Computed values

alpha-cristobalite SiO2 (101) surface carrying 4.9 × 10¹⁴ single silanols/cm², band of the antisymmetric C-H stretch of CH3 bonded to C (6 modes per cell) at the reacting site after the step O-HfCl3* + tBuOH → O-HfCl2(OtBu)* + HCl (earlier: HfCl4 binds at O-H and loses Cl as HCl), 1.6 nm² per periodic cell | DFT-PBEsol (remark: such values missed their lab check in r2SCAN+rVV10; the product may have lower forms) | harmonic wavenumber (intensity-weighted mean): 3031 cm-1